DFT results

Within HSE03, Co₂ZrGe₂ (I4/mmm) is found to have a lowest optical phonon at the zone centre (negative if imaginary) of 142.8 cm⁻¹. Within PET-OMAD-S (machine-learned potential), Ge₇S₅Se₂ (R-3m) is found to have a lowest optical phonon at the zone centre (negative if imaginary) of -88.99 cm⁻¹.